DFT results

When a Sn_{In}-C_{P} pair in indium(III) phosphide (0 charge state, C_3v configuration) is calculated with PBEsol at r²SCAN's lattice, the d(C–Sn) at the defect (64-atom host supercell, 1 k-point) is 2.201 Å.